{"formula": "Nb2AsP3", "sg": "Cm", "case": "ε_[001] = -0.75%, uniaxial", "xc": "MACE-MPA-0 (machine-learned potential)", "strain-induced change in total energy [meV atom⁻¹]": 0.577, "tension-positive uniaxial stress [GPa]": -1.463}
{"formula": "Yb2SO", "sg": "P4/mmm", "case": "(001) plane strained biaxially by +2%, remaining dimensions unchanged", "xc": "GGA-PBE", "remark": "4f levels left out", "strain-induced change in total energy [meV atom⁻¹]": 8.790, "avg. in-plane stress (+ = tension) [GPa]": 3.680}